Computed values

B3 aluminum arsenide, H_{i}–V_{Al} pair, charge -2, atom: As with 1 H at 1.51 Å and 3 Al at 2.46 Å, 1.5 Å from the defect; r²SCAN; Bader charge of As (ground state) -1.23 e; change in the Bader charge of As (from the perfect crystal) 0.76 e
zinc-blende gallium arsenide, Si_{As}–S_{As} pair, charge state 0; r²SCAN; Bader charge of As (mean over 4 atoms 5.3 Å from the defect's centre) -0.67 e; Bader charge of As (one atom 6.0 Å from the defect's centre) -0.67 e